First-principles data

When monoclinic ordered AlP0.8As0.2 [Cm] is calculated with MACE-MPA-0 (machine-learned potential), the elastic Debye temperature is 488.3 K.

When monoclinic Rb2WF4Cl2 [C2/m] is calculated with PBEsol, the elastic Debye temperature is 155.9 K.

We ran PET-MAD-S 1.6 (machine-learned potential) on rhombohedral ordered Ba0.5Sr0.375Ca0.125Te [R-3m] and found that its elastic Debye temperature is 193.9 K.

When orthorhombic ordered Ga0.8Al0.2P0.2Sb0.8 [Imm2] is calculated with PBEsol, the elastic Debye temperature is 282.0 K.

When orthorhombic VMoSi4 [Cmme] is calculated with PET-OMat-S (machine-learned potential), the elastic Debye temperature is 705.1 K.

We ran PBEsol on orthorhombic NbMo4 [Fmmm] and found that its elastic Debye temperature is 441.5 K. Measurements on Nb0.2Mo0.8 (alloy, bcc, Im-3m) find a Debye temperature of 461 K (calorimetric).

We ran r2SCAN on Be3ZnTe3S [R3m] and found that its elastic Debye temperature is 342.9 K.

We ran r2SCAN on monoclinic LuAlTa2O8 [P2] and found that its elastic Debye temperature is 433.9 K.

We ran r2SCAN on monoclinic Ag7AuAl2Sb [Cm] and found that its elastic Debye temperature is 206.6 K.

We ran r2SCAN on monoclinic Si2GeO6 [Cm] and found that its elastic Debye temperature is 866.4 K.

When Hf3WC4 [C2/m] is calculated with PBEsol, the elastic Debye temperature is 568.0 K.

We ran r2SCAN on monoclinic AgAlSSe [Cc] and found that its elastic Debye temperature is 244.8 K.

When orthorhombic CsRbInBr5 [Pmmm] is calculated with PBEsol+D3, the elastic Debye temperature is 124.4 K.

We ran PBEsol on orthorhombic Y3PSb2 [Fmmm] and found that its elastic Debye temperature is 304.3 K.

When monoclinic Fe2Pd2Ni5 [C2/m] is calculated with PET-OMat-S (machine-learned potential), the elastic Debye temperature is 406.0 K.

We ran PBEsol on K4ThO4 [C2/m] and found that its elastic Debye temperature is 248.7 K.